According to r²SCAN+rVV10, La14.7Ti11.4Hf9.7O64.2 glass (remark: a learned potential made the glass) has a glass-limit thermal conductivity at 300 K from Cahill's formula of 0.84 W m-1 K-1, a Cahill-Pohl lower limit to the thermal conductivity at high T of 0.93 W m-1 K-1, a speed of sound (longitudinal) of 4.81 km s⁻¹ and a vT of 2.43 km s⁻¹.
According to r²SCAN+rVV10, germanium-arsenic-selenium glass (14 at.% Ge, 20 at.% As and 66 at.% Se) (remark: a learned potential made the glass; its conductivities tend to be high) has a glass-limit thermal conductivity at 300 K from Cahill's formula of 0.24 W m-1 K-1, a Cahill-Pohl lower limit to the thermal conductivity at high T of 0.24 W m-1 K-1, a speed of sound (longitudinal) of 2.05 km s⁻¹ and a vT of 1.09 km s⁻¹.
According to r²SCAN+rVV10, amorphous Zn58Ga22W20 oxide (remark: a learned potential made the glass) has a glass-limit thermal conductivity at 300 K from Cahill's formula of 0.76 W m-1 K-1, a Cahill-Pohl lower limit to the thermal conductivity at high T of 0.82 W m-1 K-1, a speed of sound (longitudinal) of 3.95 km s⁻¹ and a vT of 2.11 km s⁻¹.
According to r²SCAN+rVV10, amorphous Al40Sn30In20Ga10 oxide (remark: a learned potential made the glass) has a glass-limit thermal conductivity at 300 K from Cahill's formula of 1.1 W m-1 K-1, a Cahill-Pohl lower limit to the thermal conductivity at high T of 1.3 W m-1 K-1, a speed of sound (longitudinal) of 5.96 km s⁻¹ and a vT of 3.13 km s⁻¹.
According to r²SCAN+rVV10, La28.8Al11.2O60 glass (remark: a learned potential made the glass) has a glass-limit thermal conductivity at 300 K from Cahill's formula of 0.76 W m-1 K-1, a Cahill-Pohl lower limit to the thermal conductivity at high T of 0.83 W m-1 K-1, a speed of sound (longitudinal) of 4.67 km s⁻¹ and a vT of 2.31 km s⁻¹.
At the r²SCAN+rVV10 level, Sn23.6Al11.6O64.7 glass (remark: a learned potential made the glass) shows a glass-limit thermal conductivity at 300 K from Cahill's formula of 1.1 W m-1 K-1, a Cahill-Pohl lower limit to the thermal conductivity at high T of 1.3 W m-1 K-1, a speed of sound (longitudinal) of 6.01 km s⁻¹ and a vT of 3.16 km s⁻¹.
According to r²SCAN+rVV10, amorphous Si95Al5 oxynitride with 95% N (remark: a learned potential made the glass) has a glass-limit thermal conductivity at 300 K from Cahill's formula of 1.6 W m-1 K-1, a Cahill-Pohl lower limit to the thermal conductivity at high T of 2.4 W m-1 K-1, a speed of sound (longitudinal) of 10.0 km s⁻¹ and a vT of 5.82 km s⁻¹.
According to r²SCAN+rVV10, Sn21.4Ga7.5Al6.8O64.3 glass (remark: a learned potential made the glass) has a glass-limit thermal conductivity at 300 K from Cahill's formula of 1.1 W m-1 K-1, a Cahill-Pohl lower limit to the thermal conductivity at high T of 1.2 W m-1 K-1, a speed of sound (longitudinal) of 5.66 km s⁻¹ and a vT of 2.95 km s⁻¹.
According to r²SCAN+rVV10, IGTO glass (Sn:In:Ga = 65:28:7) (remark: a learned potential made the glass) has a glass-limit thermal conductivity at 300 K from Cahill's formula of 0.95 W m-1 K-1, a Cahill-Pohl lower limit to the thermal conductivity at high T of 1.1 W m-1 K-1, a speed of sound (longitudinal) of 5.19 km s⁻¹ and a vT of 2.65 km s⁻¹.
According to r²SCAN+rVV10, amorphous Zr58Si23Ti19 oxide (remark: a learned potential made the glass) has a glass-limit thermal conductivity at 300 K from Cahill's formula of 1.1 W m-1 K-1, a Cahill-Pohl lower limit to the thermal conductivity at high T of 1.3 W m-1 K-1, a speed of sound (longitudinal) of 6.04 km s⁻¹ and a vT of 3.20 km s⁻¹.
According to r²SCAN+rVV10, Si17.2Al9.4Zr9.4Sr4.9O33.1N26 glass (remark: a learned potential made the glass) has a glass-limit thermal conductivity at 300 K from Cahill's formula of 1.2 W m-1 K-1, a Cahill-Pohl lower limit to the thermal conductivity at high T of 1.4 W m-1 K-1, a speed of sound (longitudinal) of 6.55 km s⁻¹ and a vT of 3.56 km s⁻¹.
According to r²SCAN+rVV10, Sn21.1Mg7.5Si7.2O64.2 glass (remark: a learned potential made the glass) has a glass-limit thermal conductivity at 300 K from Cahill's formula of 1.0 W m-1 K-1, a Cahill-Pohl lower limit to the thermal conductivity at high T of 1.2 W m-1 K-1, a speed of sound (longitudinal) of 5.47 km s⁻¹ and a vT of 2.87 km s⁻¹.
At the r²SCAN+rVV10 level, amorphous Al55Si29Na16 oxide (remark: a learned potential made the glass) shows a glass-limit thermal conductivity at 300 K from Cahill's formula of 1.2 W m-1 K-1, a Cahill-Pohl lower limit to the thermal conductivity at high T of 1.4 W m-1 K-1, a speed of sound (longitudinal) of 6.60 km s⁻¹ and a vT of 3.73 km s⁻¹.
According to r²SCAN+rVV10, Sc17.8Zr10.9Hf7.6O63.7 glass (remark: a learned potential made the glass) has a glass-limit thermal conductivity at 300 K from Cahill's formula of 1.1 W m-1 K-1, a Cahill-Pohl lower limit to the thermal conductivity at high T of 1.2 W m-1 K-1, a speed of sound (longitudinal) of 5.81 km s⁻¹ and a vT of 3.00 km s⁻¹.
According to r²SCAN+rVV10, arsenic-selenium glass (17 at.% As and 83 at.% Se) (remark: a learned potential made the glass; its conductivities tend to be high) has a glass-limit thermal conductivity at 300 K from Cahill's formula of 0.23 W m-1 K-1, a Cahill-Pohl lower limit to the thermal conductivity at high T of 0.24 W m-1 K-1, a speed of sound (longitudinal) of 2.02 km s⁻¹ and a vT of 1.06 km s⁻¹.
At the r²SCAN+rVV10 level, amorphous Al62La29Si9 oxide (remark: a learned potential made the glass) shows a glass-limit thermal conductivity at 300 K from Cahill's formula of 1.0 W m-1 K-1, a Cahill-Pohl lower limit to the thermal conductivity at high T of 1.2 W m-1 K-1, a speed of sound (longitudinal) of 5.78 km s⁻¹ and a vT of 3.05 km s⁻¹.
According to r²SCAN+rVV10, amorphous Al61La25Zr14 oxide (remark: a learned potential made the glass) has a glass-limit thermal conductivity at 300 K from Cahill's formula of 1.1 W m-1 K-1, a Cahill-Pohl lower limit to the thermal conductivity at high T of 1.2 W m-1 K-1, a speed of sound (longitudinal) of 5.84 km s⁻¹ and a vT of 3.12 km s⁻¹.
According to r²SCAN+rVV10, Zn18.5Ge11.1W7.4O63 glass (remark: a learned potential made the glass) has a glass-limit thermal conductivity at 300 K from Cahill's formula of 0.79 W m-1 K-1, a Cahill-Pohl lower limit to the thermal conductivity at high T of 0.86 W m-1 K-1, a speed of sound (longitudinal) of 4.20 km s⁻¹ and a vT of 2.22 km s⁻¹.
According to r²SCAN+rVV10, an amorphous solid of 38.7% Si3N4, 61.3% AlN by moles (remark: a learned potential made the glass) has a glass-limit thermal conductivity at 300 K from Cahill's formula of 1.6 W m-1 K-1, a Cahill-Pohl lower limit to the thermal conductivity at high T of 2.4 W m-1 K-1, a speed of sound (longitudinal) of 9.80 km s⁻¹ and a vT of 5.68 km s⁻¹.
At the r²SCAN+rVV10 level, antimony-tellurium glass (54 at.% Sb and 46 at.% Te) (remark: a learned potential made the glass; its conductivities tend to be high) shows a glass-limit thermal conductivity at 300 K from Cahill's formula of 0.25 W m-1 K-1, a Cahill-Pohl lower limit to the thermal conductivity at high T of 0.25 W m-1 K-1, a speed of sound (longitudinal) of 2.29 km s⁻¹ and a vT of 1.24 km s⁻¹.
At the r²SCAN+rVV10 level, IGTO glass (In:Sn:Ga = 77:17:6) (remark: a learned potential made the glass) shows a glass-limit thermal conductivity at 300 K from Cahill's formula of 0.88 W m-1 K-1, a Cahill-Pohl lower limit to the thermal conductivity at high T of 0.97 W m-1 K-1, a speed of sound (longitudinal) of 4.80 km s⁻¹ and a vT of 2.45 km s⁻¹.
According to r²SCAN+rVV10, amorphous Ga2O3 (remark: a learned potential made the glass) has a glass-limit thermal conductivity at 300 K from Cahill's formula of 1.1 W m-1 K-1, a Cahill-Pohl lower limit to the thermal conductivity at high T of 1.3 W m-1 K-1, a speed of sound (longitudinal) of 5.72 km s⁻¹ and a vT of 2.97 km s⁻¹.
At the r²SCAN+rVV10 level, Hf25.3Y12.4O48.6N13.7 glass (remark: a learned potential made the glass) shows a glass-limit thermal conductivity at 300 K from Cahill's formula of 0.88 W m-1 K-1, a Cahill-Pohl lower limit to the thermal conductivity at high T of 0.97 W m-1 K-1, a speed of sound (longitudinal) of 4.84 km s⁻¹ and a vT of 2.50 km s⁻¹.
According to r²SCAN+rVV10, germanium-arsenic-phosphorus-selenium glass (16 at.% Ge, 18 at.% As, 7 at.% P and 59 at.% Se) (remark: a learned potential made the glass; its conductivities tend to be high) has a glass-limit thermal conductivity at 300 K from Cahill's formula of 0.27 W m-1 K-1, a Cahill-Pohl lower limit to the thermal conductivity at high T of 0.27 W m-1 K-1, a speed of sound (longitudinal) of 2.24 km s⁻¹ and a vT of 1.21 km s⁻¹.